First-principles data

Formula & Space group & Case & Theory & Remark & Result \\
\hline
polar orthorhombic (Pca21) Hf0.25Zr0.75O2 with La on 6.25% of the cation sites and compensating vacancies on 1.56% of the O sites & - & stress-free, one quasi-random Zr23Hf7La2O63 cell & DFT-LDA & not checked against measurements & mean optical dielectric constant 5.38 \\
a-In-Ga-O (cation ratio In:Ga = 3:1) & - & O atom (bonded to 3 In; 2.72 Å from the defect) at interstitial H (charge -1; as H on metal; nearest metals In at 1.9 Å, In at 1.9 Å, In at 2.4 Å, In at 3.1 Å and In at 3.2 Å) & HSE06 on r2SCAN geometries & such values missed their lab check; a learned potential made the glass; usually not the lowest form at this charge & ¹⁷O QCC (C_Q) 6.44 MHz \\
RhCp/Rh(100) & - & simulation cell of 1.16 nm² in the surface plane & rev-vdW-DF2 & at best metastable in rev-vdW-DF2; lies above a mixture of thinner and denser layers in rev-vdW-DF2 & surface work function at 4.3 adsorbates/nm² 3.57 eV; average Bader charge per adsorbate at a coverage of 4.3 nm⁻² -0.09 e \\
initially bare NbN(100), after adsorbing 15.5 H per nm² & - & 0.78 nm² cell & r2SCAN+rVV10 & a rebuilt layer, which a real surface needn't reach & electronic work function 3.08 eV; work function change relative to the unmodified surface -0.10 eV \\
amorphous In-Ga-Zn oxide (In:Ga:Zn = 3:2:1) & - & O atom (bonded to 2 In and 1 Ga; 2.48 Å from the defect) at interstitial H (charge +1; as a hydroxyl; nearest metals Ga at 2.5 Å, In at 2.6 Å, In at 2.8 Å, In at 3.1 Å and In at 3.3 Å) & r²SCAN & not checked against measurements; a learned potential made the glass; without the cell's charged background, about 0.2 eV higher per unit of positive charge; with the core hole its sign may differ & initial-state O 1s binding energy relative to the average for oxygen in the defect-free film 0.21 eV; ΔEB(O 1s, initial state) with respect to the same site in the defect-free cell 0.17 eV \\
cubic RhAl & Pm-3m & under uniaxial tension along [100], all other stress components relaxed & r²SCAN & - & length of the most stretched Rh–Rh bond at 0% tensile strain 2.976 Å; length of the most stretched Rh–Rh bond at 1% tensile strain 3.006 Å; length of the most stretched Rh–Rh bond at 2.5% tensile strain 3.051 Å; length of the most stretched Rh–Rh bond at 5% tensile strain 3.125 Å; length of the most stretched Rh–Rh bond at 7.5% tensile strain 3.200 Å; length of the most stretched Rh–Rh bond at 10% tensile strain 3.274 Å \\
bare β-Si3N4(0001) & - & reaction SiH2(NEt2)2 → SiH2(NEt2)* + NEt2* (dissociative adsorption), periodic cell with a 1.50 nm² cross section & HSE06-D3(BJ)//r2SCAN+rVV10 & - & calculated pre-reaction bandgap of the thin slab with surface states included 3.77 eV; energy of the slab's highest occupied state with respect to vacuum prior to reaction -6.76 eV; E_LUMO of the slab vs. vacuum (before the step) -2.99 eV \\
fluorinated wurtzite ZnO(10-10) (F coverage 11.9 nm⁻²) & - & F atom (in F5Mo; bonded to Mo, and to Zn of the surface; F-Mo 2.09 Å, F-surface Zn 1.91 Å) of reacted MoF6 (split into F5MoO (with O from the slab, on Zn) and F (on Zn)), surface concentration Γ = 0.75 nm⁻² & r2SCAN on r2SCAN+rVV10 geometries & the surface is metastable, as it has a lower form; other products may be lower & ground-state partial charge on F from Bader analysis -0.72 e; Bader charge on core-ionised F, counting the hole's positive charge 0.00 e; increase in the adsorbate's Bader electron population with the core hole (an overestimate of the charge transfer) 0.30 \\